Relaxed structures from a DFT study of Ar on Ag's site at the 1/2⟨110⟩ edge dislocation in Ag (Fm-3m)

They can include metastable forms and reference structures, such as a clean host or a free molecule. Learned potentials proposed many of the starting structures, and made any amorphous part.

The defect in the dipole's cell (Ag743Ar), relaxed in PBEsol with the first 500 atoms held:
744
Lattice="44.7243 0 0 0.0742 28.0606 2.4825 0 0 9.93" pbc="T T T"
Ag 2.851 1.278 0.74
Ag 17.828 1.309 0.727
Ag 5.831 1.37 0.713
Ag 8.823 1.406 0.7
Ag 11.834 1.407 0.698
Ag 14.84 1.382 0.706
Ag 21.371 8.113 0.733
Ag 35.686 0.871 0.828
Ag 38.652 0.923 0.821
Ag 41.619 1.02 0.801
Ag 44.594 1.149 0.772
Ag 2.205 8.219 0.763
Ag 18.615 8.267 0.823
Ag 4.942 8.344 0.886
Ag 15.89 8.344 0.969
Ag 7.666 8.354 1.034
Ag 10.408 8.318 1.119
Ag 13.159 8.323 1.093
Ag 7.291 3.689 1.427
Ag 10.323 3.689 1.405
Ag 13.361 3.683 1.412
Ag 16.388 3.652 1.448
Ag 22.384 3.413 1.539
Ag 1.283 3.509 1.516
Ag 19.396 3.549 1.497
Ag 4.277 3.631 1.471
Ag 34.165 10.188 1.512
Ag 36.99 10.206 1.524
Ag 39.812 10.262 1.542
Ag 28.304 3.215 1.581
Ag 31.247 3.175 1.585
Ag 34.188 3.17 1.587
Ag 37.128 3.201 1.586
Ag 25.353 3.294 1.567
Ag 40.073 3.27 1.574
Ag 43.03 3.377 1.551
Ag 42.62 10.367 1.566
Ag 0.684 10.513 1.605
Ag 20.121 10.562 1.635
Ag 39.712 17.345 1.584
Ag 3.462 10.659 1.667
Ag 6.243 10.733 1.748
Ag 17.342 10.686 1.708
Ag 42.49 17.479 1.653
Ag 0.55 17.631 1.697
Ag 3.353 17.748 1.724
Ag 6.171 17.817 1.743
Ag 14.646 17.824 1.748
Ag 9.02 10.729 1.817
Ag 11.79 10.718 1.832
Ag 14.562 10.723 1.789
Ag 8.997 17.844 1.758
Ag 11.822 17.844 1.761
Ag 8.808 5.973 2.09
Ag 11.844 5.965 2.076
Ag 14.892 5.957 2.115
Ag 17.975 5.896 2.209
Ag 5.738 5.956 2.161
Ag 41.464 5.625 2.344
Ag 23.972 5.651 2.331
Ag 44.409 5.737 2.311
Ag 21.005 5.773 2.288
Ag 2.676 5.865 2.253
Ag 29.819 5.511 2.363
Ag 32.726 5.492 2.366
Ag 35.631 5.503 2.367
Ag 38.542 5.545 2.361
Ag 26.904 5.562 2.354
Ag 38.371 12.588 2.378
Ag 41.173 12.672 2.41
Ag 43.964 12.809 2.443
Ag 7.437 27.154 2.445
Ag 10.408 27.176 2.444
Ag 13.383 27.163 2.445
Ag 2.026 12.96 2.481
Ag 4.818 13.067 2.527
Ag 40.976 19.775 2.482
Ag 40.269 26.726 2.541
Ag 43.249 26.849 2.509
Ag 1.503 26.981 2.479
Ag 4.472 27.089 2.455
Ag 16.354 27.112 2.452
Ag 7.614 13.105 2.576
Ag 10.404 13.104 2.605
Ag 13.193 13.098 2.594
Ag 15.985 13.076 2.55
Ag 43.745 19.926 2.555
Ag 1.839 20.052 2.575
Ag 4.688 20.14 2.578
Ag 7.549 20.188 2.581
Ag 10.413 20.203 2.584
Ag 13.275 20.193 2.583
Ag 37.287 26.649 2.564
Ag 1.36 1.215 3.238
Ag 4.34 1.331 3.207
Ag 19.32 1.252 3.226
Ag 7.325 1.394 3.187
Ag 10.328 1.41 3.181
Ag 13.339 1.399 3.183
Ag 16.335 1.353 3.197
Ag 31.307 7.837 3.17
Ag 34.17 7.833 3.171
Ag 25.595 7.933 3.179
Ag 28.447 7.867 3.174
Ag 37.033 7.854 3.174
Ag 39.893 7.911 3.177
Ag 22.768 8.042 3.195
Ag 42.737 8.008 3.181
Ag 0.821 8.142 3.21
Ag 39.749 14.986 3.238
Ag 37.169 0.891 3.308
Ag 40.134 0.966 3.295
Ag 43.105 1.082 3.269
Ag 19.987 8.192 3.252
Ag 3.578 8.291 3.299
Ag 42.539 15.107 3.282
Ag 0.601 15.26 3.319
Ag 17.251 8.322 3.375
Ag 6.304 8.363 3.445
Ag 3.395 15.386 3.351
Ag 6.198 15.457 3.383
Ag 9.004 15.478 3.409
Ag 11.808 15.476 3.415
Ag 14.612 15.46 3.395
Ag 0.195 22.325 3.434
Ag 3.134 22.431 3.405
Ag 6.052 22.502 3.391
Ag 8.961 22.537 3.387
Ag 11.866 22.54 3.388
Ag 14.774 22.515 3.392
Ag 14.527 8.338 3.522
Ag 41.941 22.197 3.485
Ag 9.034 8.334 3.572
Ag 11.785 8.315 3.603
Ag 38.895 22.092 3.571
Ag 5.781 3.67 3.93
Ag 8.806 3.692 3.894
Ag 11.843 3.686 3.887
Ag 14.876 3.675 3.91
Ag 23.871 3.349 4.037
Ag 41.549 3.32 4.047
Ag 44.516 3.442 4.017
Ag 20.892 3.481 4.002
Ag 2.778 3.575 3.977
Ag 17.894 3.609 3.955
Ag 35.578 10.193 3.999
Ag 38.402 10.228 4.015
Ag 41.218 10.309 4.035
Ag 26.83 3.249 4.058
Ag 29.776 3.19 4.066
Ag 32.718 3.168 4.068
Ag 35.658 3.181 4.069
Ag 38.599 3.23 4.064
Ag 44.016 10.436 4.065
Ag 2.073 10.59 4.115
Ag 41.101 17.405 4.104
Ag 18.733 10.634 4.151
Ag 4.852 10.708 4.189
Ag 15.952 10.715 4.233
Ag 43.88 17.557 4.16
Ag 1.949 17.695 4.195
Ag 4.76 17.789 4.216
Ag 7.584 17.835 4.234
Ag 10.41 17.846 4.244
Ag 13.234 17.837 4.239
Ag 43.327 24.556 4.23
Ag 1.575 24.684 4.197
Ag 4.529 24.784 4.176
Ag 7.472 24.844 4.168
Ag 16.298 24.805 4.175
Ag 10.412 24.866 4.168
Ag 13.353 24.854 4.169
Ag 7.633 10.738 4.27
Ag 10.406 10.721 4.314
Ag 13.175 10.72 4.3
Ag 40.337 24.427 4.273
Ag 16.433 5.937 4.64
Ag 7.278 5.972 4.6
Ag 10.327 5.968 4.559
Ag 13.363 5.963 4.571
Ag 19.499 5.839 4.736
Ag 4.199 5.92 4.693
Ag 28.363 5.532 4.842
Ag 31.273 5.498 4.847
Ag 34.178 5.494 4.849
Ag 37.086 5.52 4.848
Ag 25.441 5.602 4.827
Ag 40.001 5.581 4.837
Ag 22.495 5.708 4.795
Ag 42.932 5.678 4.812
Ag 1.173 5.801 4.769
Ag 36.968 12.568 4.845
Ag 39.773 12.623 4.877
Ag 42.57 12.736 4.909
Ag 0.633 12.886 4.944
Ag 39.609 19.711 4.902
Ag 2.988 27.04 4.948
Ag 5.954 27.127 4.931
Ag 14.869 27.143 4.93
Ag 17.839 27.069 4.942
Ag 8.922 27.17 4.926
Ag 11.896 27.174 4.927
Ag 3.421 13.022 4.986
Ag 17.383 13.045 5.007
Ag 6.216 13.094 5.035
Ag 42.354 19.851 5.01
Ag 38.779 26.68 5.037
Ag 41.759 26.784 5.008
Ag 44.739 26.916 4.976
Ag 9.01 13.107 5.078
Ag 11.798 13.101 5.087
Ag 14.588 13.092 5.058
Ag 0.425 19.994 5.052
Ag 3.261 20.101 5.06
Ag 6.118 20.168 5.062
Ag 8.981 20.199 5.065
Ag 11.844 20.201 5.067
Ag 14.705 20.178 5.064
Ag 44.594 1.149 5.736
Ag 2.851 1.278 5.705
Ag 17.828 1.309 5.692
Ag 5.831 1.37 5.678
Ag 8.823 1.406 5.665
Ag 11.834 1.407 5.663
Ag 14.84 1.382 5.671
Ag 29.877 7.848 5.654
Ag 32.739 7.832 5.652
Ag 35.602 7.84 5.655
Ag 27.019 7.895 5.659
Ag 38.464 7.878 5.658
Ag 24.177 7.982 5.667
Ag 41.318 7.954 5.66
Ag 21.371 8.113 5.698
Ag 44.147 8.07 5.673
Ag 2.206 8.219 5.728
Ag 38.352 14.95 5.695
Ag 41.145 15.039 5.744
Ag 35.686 0.87 5.793
Ag 38.651 0.923 5.786
Ag 41.619 1.02 5.766
Ag 18.615 8.267 5.788
Ag 43.932 15.184 5.784
Ag 1.997 15.329 5.818
Ag 4.796 15.429 5.849
Ag 4.942 8.344 5.851
Ag 15.89 8.344 5.934
Ag 16.013 15.44 5.86
Ag 7.601 15.472 5.88
Ag 10.407 15.479 5.898
Ag 13.21 15.471 5.89
Ag 43.437 22.262 5.939
Ag 1.668 22.382 5.9
Ag 4.594 22.471 5.879
Ag 7.507 22.523 5.871
Ag 10.414 22.542 5.87
Ag 13.32 22.531 5.872
Ag 7.666 8.354 5.999
Ag 40.428 22.137 6.005
Ag 10.408 8.318 6.084
Ag 13.159 8.323 6.058
Ag 4.277 3.631 6.436
Ag 7.291 3.689 6.392
Ag 10.324 3.689 6.37
Ag 13.361 3.683 6.378
Ag 16.388 3.652 6.413
Ag 28.304 3.215 6.546
Ag 25.353 3.294 6.532
Ag 40.073 3.27 6.54
Ag 22.384 3.413 6.504
Ag 43.03 3.377 6.516
Ag 1.283 3.509 6.481
Ag 19.396 3.549 6.462
Ag 34.165 10.188 6.477
Ag 36.99 10.206 6.489
Ag 39.812 10.262 6.507
Ag 42.62 10.367 6.531
Ag 39.712 17.345 6.549
Ag 31.247 3.175 6.55
Ag 34.188 3.17 6.552
Ag 37.128 3.201 6.55
Ag 0.684 10.512 6.57
Ag 20.121 10.562 6.6
Ag 3.462 10.659 6.632
Ag 42.49 17.479 6.618
Ag 8.942 24.859 6.65
Ag 6.243 10.733 6.713
Ag 17.343 10.687 6.673
Ag 0.55 17.631 6.662
Ag 3.353 17.748 6.689
Ag 6.171 17.817 6.708
Ag 8.997 17.844 6.723
Ag 11.822 17.844 6.725
Ag 14.646 17.824 6.713
Ag 41.834 24.489 6.733
Ag 0.092 24.622 6.695
Ag 3.054 24.738 6.667
Ag 6.001 24.819 6.653
Ag 14.825 24.834 6.654
Ag 11.883 24.864 6.651
Ag 9.02 10.73 6.781
Ag 11.79 10.718 6.797
Ag 14.563 10.723 6.754
Ag 38.835 24.379 6.779
Ag 11.843 5.965 7.041
Ag 5.738 5.956 7.126
Ag 8.807 5.973 7.055
Ag 14.893 5.957 7.08
Ag 2.676 5.865 7.218
Ag 17.974 5.896 7.174
Ag 29.819 5.511 7.328
Ag 32.726 5.492 7.331
Ag 35.631 5.503 7.332
Ag 38.542 5.546 7.326
Ag 26.904 5.562 7.319
Ag 41.464 5.625 7.309
Ag 23.972 5.651 7.296
Ag 44.409 5.737 7.276
Ag 21.005 5.773 7.252
Ag 38.371 12.589 7.343
Ag 41.173 12.673 7.375
Ag 43.964 12.809 7.408
Ag 2.026 12.96 7.446
Ag 40.976 19.775 7.447
Ag 1.503 26.981 7.444
Ag 4.472 27.089 7.42
Ag 16.354 27.112 7.416
Ag 7.437 27.154 7.41
Ag 10.408 27.176 7.409
Ag 13.383 27.163 7.411
Ag 4.818 13.067 7.492
Ag 7.614 13.105 7.541
Ag 15.985 13.076 7.515
Ag 43.745 19.926 7.52
Ag 1.839 20.052 7.54
Ag 4.688 20.14 7.543
Ag 7.549 20.188 7.546
Ag 10.413 20.203 7.549
Ag 13.275 20.193 7.548
Ag 37.287 26.649 7.529
Ag 40.269 26.726 7.506
Ag 43.249 26.849 7.474
Ag 10.404 13.104 7.57
Ag 13.192 13.098 7.559
Ag 10.327 1.41 8.146
Ag 13.339 1.398 8.148
Ag 31.307 7.837 8.135
Ag 34.17 7.833 8.136
Ag 25.595 7.933 8.144
Ag 28.447 7.867 8.139
Ag 37.033 7.854 8.139
Ag 39.893 7.911 8.141
Ag 42.737 8.008 8.146
Ag 43.105 1.082 8.234
Ag 1.36 1.215 8.203
Ag 4.34 1.331 8.172
Ag 19.32 1.252 8.191
Ag 7.325 1.394 8.152
Ag 16.335 1.353 8.162
Ag 22.768 8.043 8.16
Ag 0.821 8.142 8.175
Ag 19.987 8.192 8.217
Ag 39.749 14.986 8.203
Ag 42.539 15.107 8.247
Ag 37.169 0.891 8.273
Ag 40.134 0.966 8.26
Ag 3.578 8.291 8.264
Ag 17.251 8.322 8.34
Ag 0.601 15.26 8.284
Ag 3.395 15.386 8.316
Ag 6.198 15.457 8.348
Ag 6.304 8.363 8.41
Ag 9.004 15.478 8.374
Ag 11.808 15.476 8.38
Ag 14.612 15.46 8.36
Ag 41.941 22.198 8.45
Ag 0.196 22.325 8.399
Ag 3.134 22.43 8.37
Ag 6.052 22.502 8.356
Ag 8.961 22.537 8.352
Ag 11.866 22.54 8.353
Ag 14.774 22.515 8.357
Ag 9.034 8.333 8.537
Ag 14.527 8.338 8.487
Ag 38.895 22.092 8.536
Ag 11.785 8.315 8.568
Ag 2.778 3.575 8.942
Ag 17.894 3.609 8.92
Ag 5.782 3.67 8.895
Ag 8.805 3.692 8.86
Ag 11.843 3.686 8.852
Ag 14.877 3.675 8.874
Ag 26.83 3.249 9.023
Ag 29.776 3.19 9.031
Ag 32.718 3.168 9.033
Ag 35.658 3.181 9.034
Ag 38.599 3.23 9.029
Ag 23.871 3.349 9.002
Ag 41.55 3.319 9.012
Ag 44.516 3.442 8.982
Ag 20.893 3.481 8.967
Ag 35.578 10.193 8.964
Ag 38.402 10.228 8.98
Ag 41.218 10.309 9
Ag 44.016 10.436 9.03
Ag 2.073 10.59 9.08
Ag 18.732 10.634 9.116
Ag 41.101 17.405 9.068
Ag 43.88 17.557 9.124
Ag 4.529 24.783 9.141
Ag 7.472 24.844 9.133
Ag 16.298 24.805 9.14
Ag 10.413 24.866 9.133
Ag 13.353 24.854 9.134
Ag 4.852 10.708 9.154
Ag 7.633 10.737 9.235
Ag 15.952 10.715 9.198
Ag 1.949 17.695 9.159
Ag 4.761 17.789 9.18
Ag 7.584 17.835 9.198
Ag 10.41 17.847 9.208
Ag 13.234 17.837 9.203
Ag 40.337 24.427 9.238
Ag 43.327 24.556 9.195
Ag 1.575 24.684 9.162
Ag 10.405 10.721 9.279
Ag 13.175 10.721 9.265
Ag 10.328 5.968 9.524
Ag 13.363 5.963 9.535
Ag 16.434 5.937 9.606
Ag 7.278 5.973 9.566
Ag 1.173 5.801 9.734
Ag 19.5 5.839 9.701
Ag 4.199 5.92 9.658
Ag 28.363 5.532 9.807
Ag 31.273 5.498 9.812
Ag 34.178 5.494 9.814
Ag 37.086 5.52 9.813
Ag 25.441 5.602 9.792
Ag 40.001 5.581 9.802
Ag 22.495 5.708 9.76
Ag 42.932 5.678 9.777
Ag 36.968 12.568 9.81
Ag 39.773 12.623 9.842
Ag 42.57 12.736 9.874
Ag 0.633 12.886 9.909
Ag 39.609 19.711 9.866
Ag 44.739 26.916 9.94
Ag 2.988 27.04 9.912
Ag 5.954 27.127 9.895
Ag 14.869 27.143 9.894
Ag 17.839 27.069 9.906
Ag 8.921 27.17 9.89
Ag 11.896 27.174 9.892
Ag 3.421 13.022 9.951
Ag 17.383 13.045 9.972
Ag 6.216 13.094 10
Ag 9.01 13.106 10.043
Ag 14.588 13.092 10.023
Ag 42.354 19.851 9.974
Ag 0.425 19.994 10.016
Ag 3.261 20.101 10.024
Ag 6.118 20.168 10.026
Ag 8.981 20.199 10.029
Ag 11.844 20.201 10.031
Ag 14.705 20.178 10.028
Ag 38.779 26.68 10.001
Ag 41.759 26.784 9.972
Ag 11.798 13.101 10.052
Ag 29.877 7.848 10.619
Ag 32.739 7.832 10.617
Ag 35.602 7.84 10.62
Ag 27.019 7.895 10.624
Ag 38.464 7.878 10.623
Ag 24.177 7.982 10.632
Ag 41.318 7.954 10.625
Ag 44.147 8.07 10.638
Ag 38.352 14.95 10.66
Ag 41.145 15.039 10.708
Ag 43.932 15.184 10.748
Ag 1.997 15.329 10.782
Ag 4.796 15.429 10.813
Ag 16.014 15.439 10.824
Ag 7.601 15.472 10.844
Ag 4.595 22.471 10.843
Ag 7.507 22.523 10.835
Ag 10.414 22.542 10.834
Ag 13.32 22.531 10.836
Ag 10.406 15.479 10.862
Ag 13.21 15.471 10.854
Ag 43.437 22.262 10.903
Ag 1.668 22.382 10.864
Ag 40.428 22.137 10.969
Ag 3.054 24.739 11.631
Ag 6.002 24.819 11.617
Ag 14.825 24.834 11.618
Ag 8.943 24.859 11.614
Ag 11.883 24.864 11.615
Ag 38.835 24.379 11.743
Ag 41.834 24.489 11.697
Ag 0.092 24.622 11.659
Ag 26.768 0.949 0.813
Ag 29.739 0.885 0.822
Ag 32.719 0.864 0.829
Ag 23.791 1.056 0.792
Ag 20.81 1.188 0.759
Ag 28.518 10.216 1.53
Ag 31.341 10.19 1.514
Ag 25.702 10.284 1.554
Ag 22.902 10.403 1.586
Ag 25.814 17.311 1.581
Ag 23.043 17.496 1.642
Ag 20.26 17.657 1.691
Ag 17.459 17.765 1.722
Ag 32.811 19.717 2.148
Ag 30.095 19.668 2.194
Ag 35.536 19.69 2.204
Ag 32.764 12.554 2.337
Ag 35.566 12.558 2.349
Ag 38.253 19.674 2.344
Ar 27.292 19.87 2.341
Ag 27.155 12.599 2.388
Ag 29.96 12.559 2.356
Ag 24.354 12.696 2.423
Ag 21.566 12.849 2.457
Ag 18.779 12.994 2.499
Ag 24.477 19.778 2.473
Ag 21.747 19.957 2.542
Ag 25.286 26.766 2.53
Ag 22.3 26.887 2.502
Ag 19.324 27.015 2.471
Ag 18.96 20.077 2.569
Ag 16.128 20.154 2.579
Ag 31.298 26.647 2.576
Ag 34.296 26.628 2.574
Ag 28.274 26.674 2.552
Ag 28.585 14.931 3.197
Ag 31.378 14.926 3.156
Ag 34.164 14.927 3.152
Ag 36.954 14.932 3.188
Ag 25.784 14.992 3.249
Ag 28.255 0.911 3.3
Ag 31.229 0.869 3.307
Ag 34.206 0.864 3.312
Ag 25.282 0.996 3.286
Ag 22.298 1.124 3.261
Ag 22.996 15.139 3.287
Ag 20.208 15.293 3.321
Ag 17.414 15.405 3.358
Ag 20.626 22.36 3.435
Ag 17.688 22.455 3.405
Ag 23.622 22.235 3.482
Ag 29.763 22.069 3.66
Ag 32.794 22.069 3.677
Ag 35.828 22.06 3.651
Ag 26.613 22.261 3.659
Ag 29.998 17.306 3.949
Ag 32.774 17.31 3.924
Ag 35.546 17.297 3.949
Ag 27.108 10.243 4.024
Ag 29.929 10.201 4.004
Ag 32.753 10.188 3.993
Ag 38.323 17.308 4.025
Ag 24.3 10.338 4.051
Ag 21.51 10.48 4.089
Ag 27.22 17.27 4.064
Ag 24.447 17.435 4.101
Ag 21.658 17.586 4.154
Ag 18.862 17.719 4.191
Ag 16.054 17.8 4.219
Ag 22.215 24.592 4.226
Ag 19.248 24.716 4.194
Ag 34.309 24.345 4.348
Ag 28.269 24.392 4.311
Ag 37.331 24.351 4.319
Ag 25.17 24.514 4.284
Ag 31.29 24.358 4.354
Ag 31.405 19.716 4.644
Ag 34.156 19.706 4.647
Ag 36.89 19.672 4.75
Ag 31.362 12.556 4.827
Ag 34.164 12.555 4.823
Ag 28.681 19.65 4.833
Ag 25.754 12.641 4.889
Ag 28.557 12.575 4.854
Ag 22.96 12.771 4.922
Ag 20.174 12.928 4.958
Ag 25.901 19.745 4.953
Ag 23.164 19.885 4.989
Ag 20.379 20.022 5.044
Ag 26.788 26.71 5.026
Ag 29.788 26.653 5.045
Ag 23.779 26.837 5.007
Ag 20.809 26.953 4.968
Ag 17.553 20.122 5.057
Ag 32.798 26.634 5.06
Ag 35.795 26.633 5.053
Ag 32.769 14.93 5.631
Ag 35.558 14.926 5.65
Ag 20.81 1.189 5.728
Ag 27.185 14.94 5.72
Ag 29.982 14.93 5.654
Ag 26.769 0.946 5.777
Ag 29.741 0.884 5.788
Ag 32.717 0.861 5.792
Ag 23.794 1.053 5.756
Ag 24.389 15.065 5.75
Ag 21.603 15.219 5.785
Ag 18.812 15.357 5.822
Ag 22.105 22.298 5.933
Ag 19.153 22.411 5.898
Ag 16.229 22.489 5.879
Ag 25.108 22.184 6.034
Ag 28.202 22.087 6.089
Ag 37.357 22.065 6.1
Ag 31.281 22.072 6.153
Ag 34.304 22.063 6.153
Ag 31.389 17.31 6.414
Ag 34.16 17.308 6.409
Ag 28.517 10.218 6.495
Ag 31.341 10.191 6.479
Ag 25.702 10.285 6.519
Ag 22.902 10.404 6.55
Ag 28.614 17.296 6.485
Ag 36.934 17.295 6.466
Ag 25.829 17.363 6.557
Ag 23.045 17.505 6.612
Ag 20.26 17.659 6.655
Ag 17.459 17.766 6.689
Ag 23.704 24.531 6.737
Ag 20.729 24.658 6.691
Ag 17.771 24.765 6.665
Ag 32.793 24.349 6.836
Ag 35.821 24.341 6.819
Ag 26.727 24.408 6.763
Ag 29.758 24.363 6.806
Ag 32.788 19.718 7.113
Ag 30.056 19.701 7.186
Ag 35.531 19.691 7.168
Ag 29.96 12.563 7.321
Ag 32.763 12.556 7.303
Ag 35.566 12.558 7.314
Ag 27.291 19.702 7.312
Ag 38.251 19.674 7.309
Ag 27.155 12.596 7.358
Ag 24.356 12.7 7.388
Ag 21.566 12.85 7.421
Ag 24.524 19.801 7.425
Ag 19.323 27.015 7.437
Ag 18.78 12.994 7.464
Ag 21.777 19.956 7.505
Ag 18.968 20.077 7.533
Ag 16.129 20.154 7.543
Ag 31.286 26.637 7.536
Ag 34.296 26.626 7.539
Ag 28.282 26.678 7.513
Ag 25.292 26.758 7.492
Ag 22.298 26.889 7.471
Ag 31.376 14.934 8.12
Ag 34.164 14.927 8.116
Ag 22.303 1.118 8.224
Ag 28.585 14.944 8.163
Ag 36.956 14.931 8.153
Ag 25.788 15.007 8.209
Ag 22.994 15.137 8.249
Ag 28.253 0.911 8.266
Ag 31.229 0.87 8.273
Ag 34.204 0.863 8.276
Ag 25.28 0.998 8.25
Ag 20.208 15.294 8.285
Ag 17.412 15.404 8.323
Ag 23.594 22.232 8.446
Ag 20.623 22.357 8.396
Ag 17.689 22.455 8.369
Ag 26.684 22.125 8.561
Ag 29.764 22.096 8.587
Ag 32.789 22.07 8.645
Ag 35.824 22.06 8.617
Ag 30.003 17.313 8.927
Ag 32.778 17.313 8.885
Ag 35.547 17.298 8.912
Ag 27.108 10.242 8.99
Ag 29.928 10.199 8.968
Ag 32.754 10.185 8.957
Ag 24.3 10.337 9.016
Ag 27.224 17.337 9.008
Ag 38.324 17.307 8.989
Ag 21.508 10.478 9.053
Ag 24.433 17.419 9.067
Ag 21.653 17.588 9.118
Ag 18.861 17.719 9.154
Ag 16.053 17.8 9.183
Ag 28.24 24.416 9.248
Ag 25.217 24.46 9.222
Ag 22.218 24.591 9.194
Ag 19.249 24.715 9.16
Ag 34.308 24.344 9.312
Ag 31.277 24.361 9.312
Ag 37.332 24.351 9.284
Ag 31.418 19.716 9.617
Ag 34.163 19.709 9.606
Ag 28.689 19.725 9.662
Ag 36.892 19.672 9.715
Ag 31.364 12.548 9.788
Ag 28.557 12.573 9.817
Ag 34.165 12.554 9.788
Ag 25.889 19.718 9.787
Ag 25.753 12.641 9.852
Ag 22.955 12.76 9.883
Ag 20.173 12.926 9.924
Ag 20.811 26.952 9.935
Ag 23.163 19.883 9.962
Ag 20.378 20.022 10.003
Ag 17.552 20.121 10.022
Ag 32.793 26.631 10.022
Ag 35.795 26.632 10.019
Ag 26.778 26.712 9.993
Ag 29.784 26.655 10.014
Ag 23.797 26.817 9.962
Ag 29.993 14.905 10.612
Ag 32.774 14.926 10.594
Ag 35.56 14.926 10.613
Ag 24.379 15.037 10.706
Ag 27.184 14.952 10.664
Ag 21.6 15.215 10.75
Ag 18.811 15.356 10.786
Ag 16.229 22.489 10.844
Ag 25.085 22.172 10.947
Ag 22.098 22.297 10.903
Ag 19.151 22.41 10.864
Ag 28.298 22.225 10.997
Ag 31.265 22.071 11.124
Ag 34.302 22.063 11.118
Ag 37.357 22.065 11.063
Ag 28.632 17.25 11.427
Ag 31.399 17.295 11.374
Ag 34.163 17.306 11.375
Ag 36.934 17.295 11.429
Ag 17.771 24.765 11.63
Ag 26.706 24.411 11.732
Ag 23.708 24.53 11.691
Ag 20.73 24.656 11.656
Ag 32.795 24.348 11.798
Ag 35.822 24.341 11.783
Ag 29.79 24.395 11.803
